Computed values

Ta3B4 [Immm] | r2SCAN+D3(BJ) | density of states within about 0.4 eV of the Fermi energy: 0.256 states/eV per atom
ZrAuCu [P-6m2], (11-20) surface, 11.2 Å film | HSE06 (remark: doubtful: it includes the strain energy of another functional's geometry) | specific surface energy: 1.89 J m⁻²
Y₃Pd₁₂Ag [#123], neutral palladium vacancy (V_Pd) (site 1 of 5), 32-atom supercell | r2SCAN+rVV10 | density of states within about 0.4 eV of the Fermi energy: 0.629 states/eV per atom
chalcopyrite ZnSiP₂ [#122] | LDA | G_VRH: 59.26 GPa | Hill-averaged Young's modulus: 147.9 GPa | elastic stiffness constant C11: 153.3 GPa | elastic stiffness constant C12: 67.82 GPa | elastic stiffness constant C13: 71.69 GPa | elastic stiffness constant C33: 151.1 GPa
MoPt2-type WPt₂, substitutional silver on the tungsten site (Ag_W), site fraction 1/9 | GGA-PBEsol (remark: doubtful) | substitutional energy: 1.82 eV
Pd₆Ga₈Al [#148], neutral interstitial gallium (Gaᵢ), 30-atom supercell | HSE06 | density of states within about 0.4 eV of the Fermi energy: 0.215 states/eV per atom
YbPdZn, slab cut parallel to the (001) plane, slab thickness of about 8 Å | r²SCAN | work function Φ: 2.73 eV
BaAu₂P₄ [#70], substitutional antimony on the phosphorus site (Sb_P), site fraction 1/16 | PET-OMat-S (machine-learned potential) | substitutional energy: 0.55 eV
Ni₃Au₂In₂(0001) [#166], slab thickness = 6.7 Å | HSE06 (remark: doubtful: it includes the strain energy of another functional's geometry) | specific surface energy: 1.08 J m⁻²
Sr₈Te₃Se₃ [#12] | vdW-DF-cx | calculated electronic band gap: 0.00 eV
Hf₂Si [#140], substitutional silver on the hafnium site (Ag_Hf), site fraction 1/16 | rev-vdW-DF2 (remark: doubtful: it includes the strain energy of another functional's geometry) | substitutional energy: 2.35 eV
CaO3 [Aea2], (010) surface, 9.1 Å film | MACE-MPA-0 (machine-learned potential) | specific surface energy: 0.54 J m⁻²
Cu₃In [#194] | LAK | density of states within about 0.4 eV of the Fermi energy: 0.302 states/eV per atom
FePt2 [I4/mmm] | HSE12s | magnetic moment per atom: 1.41 μ_B/atom
Hf₄Zr₃N₇ [#12], neutral nitrogen vacancy (V_N) (site 2 of 4), 42-atom supercell | r²SCAN | density of states within about 0.4 eV of the Fermi energy: 0.327 states/eV per atom
AuRhO₂ [#194] | MACE-MPA-0 (machine-learned potential) | G_VRH: 45.07 GPa | Hill-averaged Young's modulus: 122.2 GPa | elastic stiffness constant C11: 182.5 GPa | elastic stiffness constant C12: 107.7 GPa | elastic stiffness constant C13: 102.1 GPa | elastic stiffness constant C33: 314.5 GPa
CsKPdH₄(100) [#119], slab thickness = 9.1 Å | r2SCAN+D3(BJ)-ATM (remark: doubtful: it includes the strain energy of another functional's geometry) | specific surface energy: 0.21 J m⁻²
ZnTiN2 [I-42d], P substituting for N, 1 in 16 | GGA-PBEsol | substitutional energy: 2.09 eV
MgHf₄N₅ [#87] | r²SCAN | lattice parameter a: 7.092 Å | lattice parameter c: 4.470 Å | D_calc: 11.94 g/cm3 | ⟨d_NN⟩: 2.223 Å | average nearest-neighbor distance around Hf (CN = 6): 2.244 Å
Ga2AlAs3 [P21], neutral As vacancy (next to 1 Al and 3 Ga), 72-atom cell | r²SCAN | avg. 1NN radial relaxation around the defect (+ outward, − inward): -0.205 Å | max. displacement of host atoms: 0.586 Å
La₂Ir₂Pt₂P₃(100) [#119], slab thickness = 4.1 Å | HSE06 | density of states within about 0.2 eV of the Fermi energy: 0.444 states/eV per atom
Cs2PdH2 [Pnnm], (001) surface, 10.8 Å film | mTASK (remark: doubtful: the result may have an error that comes from the set-up or the analysis) | calculated direct gap E_g,dir: 2.273 eV
NpPt [Cmcm], (010) surface, 10.3 Å film | r²SCAN (remark: doubtful: the cells may be in different spin or electronic states, so their differences needn't come from the stated change) | work function Φ: 3.03 eV
CeSeCl [P4/nmm] | HSE06 | magnetic moment per atom: 0.33 μ_B/atom